| crystal | space group | case | method | remark | enthalpy of formation [eV/atom] |
|---|---|---|---|---|---|
| Ca2CuFeO3Se | P4/nmm | - | DFT-HSE06 | doubtful: it includes the strain energy of another functional's geometry | -1.99 |
| Y₃Se₂S₂ | No. 12 | - | WC | doubtful: it includes the strain energy of another functional's geometry | -2.15 |
| AgZnTe₂ | No. 122 | - | DFT-PBEsol | - | -0.12 |
| Ca₂MgPAs | No. 36 | - | DFT-PBEsol | - | -1.08 |
| Sc₃Pt₂Ag₃ | No. 189 | - | AM05 | doubtful: it includes the strain energy of another functional's geometry | -0.67 |
| marcasite-type PtBi₂ | - | - | r2SCAN+SOC | doubtful: it includes the strain energy of another functional's geometry | -0.20 |
| Zr2In | C2/m | - | DFT-HSE06 | doubtful: it includes the strain energy of another functional's geometry | -0.30 |
| FeCo₆Pd₂ | No. 12 | - | MACE-MPA-0 (machine-learned potential) | - | 0.06 |
| Fe₃Pt₂Ni | No. 12 | - | DFT-PBEsol | - | -0.09 |
| Sc₂Se₃ | No. 70 | - | DFT-HSE06 | - | -1.97 |
| AsPSe₃ | No. 12 | - | r2SCAN+D3(BJ) | - | -0.03 |
| Mo₅S₇SeTe₂ | No. 8 | - | SOGGA | doubtful: it includes the strain energy of another functional's geometry | -0.81 |
| WAlO₄ | No. 88 | - | DFT-r2SCAN | - | -2.60 |
| ordered Sn₀.₅Ge₀.₂₅Si₀.₂₅ | No. 6 | - | DFT-PBEsol | - | 0.11 |
| MgRh2Ni | I-4m2 | - | DFT (LDA) | doubtful: it includes the strain energy of another functional's geometry | -0.13 |
| KRbReBr6 | F-43m | - | DFT-PBEsol | not the ground state | -1.12 |
| AlGa₄Sb₃Se₃ | No. 25 | - | DFT-r2SCAN | - | -0.41 |
| Cd₃SnTe₄ | No. 221 | - | LAK | - | -0.33 |
| Zr4GaB | P4/mcc | - | MACE-MPA-0 (machine-learned potential) | - | -0.39 |
| Ba3Au | Cmcm | - | DFT-PBEsol | - | -0.37 |
| VW3N4 | Imm2 | - | DFT-HSE06 | doubtful: it includes the strain energy of another functional's geometry | -0.38 |
| Cs₅AuP₂ | No. 166 | - | DFT-r2SCAN | - | -0.45 |
| Ti₄VN₄ | No. 87 | - | r2SCAN+D3(BJ) | - | -1.79 |
| CoAuIn₃ | No. 156 | - | DFT-r2SCAN | - | -0.05 |
| La3O8 | P-31m | - | MACE-MPA-0 (machine-learned potential) | - | -1.79 |
| PbFAt | P4/nmm | sheet, 1 layer | r2SCAN+rVV10 | - | -1.68 |
| Mg₄ZnSSe₄ | No. 1 | - | DFT-r2SCAN | - | -1.37 |
| V3GaN | Cmcm | - | SevenNet-l3i5 (machine-learned potential) | - | -0.70 |
| La₂STe₂ | No. 36 | - | PBEsol+D3(BJ) | doubtful: it includes the strain energy of another functional's geometry | -1.76 |
| La2Ir6Zn | P-3m1 | - | vdW-DF-cx | doubtful: it includes the strain energy of another functional's geometry | -0.28 |
| Sc3As2Se | C2/c | - | vdW-DF-cx | doubtful: it includes the strain energy of another functional's geometry | -1.63 |
| Ta₂O₃ | No. 148 | - | DFT-r2SCAN | - | -2.62 |